First-principles data

zinc blende GeSi, vacancy–phosphorus defect pair (V_Si–P_Ge), ordered alloy, charge state -1, S = 1, approximate C3v symmetry by DD-PBE0 on HSE06 geometries (remark: the ground state is unsure) => spin population summed over all Ge atoms 1.25 electrons, spin population summed over all P atoms 0.01 electrons, spin population summed over all Si atoms 0.74 electrons
bixbyite In2O3 in Ia-3, nitrogen–germanium defect pair (N_O–Ge_In), q = +3, S = 1/2, 6-fold coordinated In site with a mean O–In distance of 2.19 Å, approximate C1 symmetry by r2SCAN on HSE06 geometries => spin population summed over all Ge atoms -0.01 electrons, spin population summed over all In atoms 0.02 electrons, spin population summed over all N atoms 0.69 electrons, spin population summed over all O atoms 0.29 electrons